| Compound | Space group | Case | Method | Remark | Result |
|---|---|---|---|---|---|
| GaAl7N8 | No. 8 | Ge(Al) center, at the 4b lattice site of an ordered alloy, with 4 nitrogen neighbours averaging 1.89 Å from the site, atoms exchanged with the pure elemental phases | rev-vdW-DF2 with HSE06 band edges | not checked against measurements | defect formation energy E^f for a mid-gap Fermi level 2.90 eV; equilibrium charge state for a mid-gap Fermi level 1 e |
| gaseous SnH3(SMe) | - | name: trihydrido(methanethiolato)tin | CCSD(T)//ωB97X-D3(BJ) | not checked against measurements | IE_v 8.95 eV; IE_ad 8.63 eV; adiabatic EA 0.17 eV; vertical photodetachment energy of the anion 1.48 eV |
| amorphous Si3N4 surface with 4.3 NH2 nm⁻² and 4.3 NH nm⁻² | - | HfCl4 adsorbed, lateral cell area 1.16 nm², under 10 Pa of gas | transition-state theory on optB88-vdW//r2SCAN+rVV10 | not checked against measurements; one patch of a glass that a learned potential made; the slab has a lower form | log10 of the equilibrium fractional coverage of the molecular (non-dissociated) precursor state at 250 °C, ignoring its reactions 0.0 |
| single Pd adatom on clean AlN(10-10) | - | unreacted with the surface | HSE06+D3(BJ)//r2SCAN+rVV10 | the same calculation in r2SCAN+rVV10 missed its lab check | single-atom adsorption strength relative to the gas-phase atom (higher = more strongly bound) 2.73 eV |
| CCC* on Si-terminated NiSi2(111) | - | - | RPBE//rev-vdW-DF2 | the same calculation in rev-vdW-DF2 missed its lab check | ΔE_form (ref. CH4(g) and H2(g)) 7.45 eV |
| SiH(NMe2)3 adsorbed on α-cristobalite SiO2(101) with 4.9 single silanols per nm² | - | molecular adsorption, coverage 0.61 nm⁻² | HSE06-D3//r2SCAN+rVV10 | the same calculation in r2SCAN+rVV10 missed its lab check | Ead (negative values indicate attraction to the surface) -0.99 eV |
| wurtzite GaN | P63mc | Fe on Ga's site, charge -1, spin 2, about Cs symmetry, nucleus: Ga with 4 N at 1.90 to 1.96 Å, 3.19 Å from the atom with the most spin, mean of 2 alike | r2SCAN on HSE06 geometries | - | e²qQ/h for ⁶⁹Ga -12.9 MHz; ∫(ρ↑ − ρ↓) dV over the atom's Voronoi cell 0.006 electrons |
| the reaction MoCp(CO)2(NO)* → Mo(cyclo[CCHCHCHCH])(CO)2(NO)* + H* on Mo(110) precovered with 11.4 H per nm² | - | 1.75 nm² cell | harmonic transition-state theory on RPBE//rev-vdW-DF2 | the barrier may be too high, as the path starts above the reactants' lowest state; may be too fast, as any rise to the separated fragments isn't counted | log10 of the probability of reaction per impinging gas molecule at 300 °C, provided the layer does not block it -0.9 |
| gas-phase dissociation SiF2(OMe) → SiF(OMe) + F | - | - | ωB97M-V//ωB97X-D3(BJ) | not checked against measurements | bond strength (BDE, 0 K) 4.28 eV |
| Zr2Be17 | No. 166 | crystal structure from r2SCAN | LAK + Boltzmann transport with a constant mean free path | not checked against measurements | transverse orbital magnetoresistance Δρ/ρ at Bλ = 100 T nm (averaged over three axes) 3.3 %; transverse orbital magnetoresistance Δρ/ρ at Bλ = 1000 T nm (averaged over three axes) 67 %; longitudinal orbital MR (three-axis average, field × mean free path = 100 T nm) 1.9 %; longitudinal orbital MR (three-axis average, field × mean free path = 1000 T nm) 30 % |
| bare monoclinic HfO2(-111) | - | reaction Hf* + 2 B(CH3)3(g) → [2 B in Hf's place, with 2 CH3 adsorbed]* + Hf(CH3)4(g) at a top Hf atom (originally bonded to 6 O), 1.31 nm² cell | HSE06-D3(BJ)//r2SCAN+rVV10 | not checked against measurements | reaction energy ΔE of the surface conversion 3.43 eV |
| layered hexagonal polymorph of GaN (kept unbuckled) with scandium on 50% of all metal sites (those of one basal plane filled before the adjacent plane is started) | - | relaxed lattice, Ga24Sc24N48 simulation cell | r2SCAN+rVV10 | not checked against measurements | energy relative to the wurtzite phase 82.0 meV per formula unit |